First-principles data

crystal  system  theory  remark  Zr 3d5/2 chemical shift referenced to the substrate's own Zr 3d5/2 line [eV]
clean m-ZrO₂(-111)  surface Zr atom (bonded to 6 O, and to C of the adsorbate; 0.9 Å below the adsorbate-free surface's top heavy atom) beside intact adsorbed ZnEt2, 0.75 nm⁻² coverage  PBEsol ΔSCF on r2SCAN+rVV10 geometries  its lab check passed, but had no case like this; less sure for a transition metal in a compound  -0.05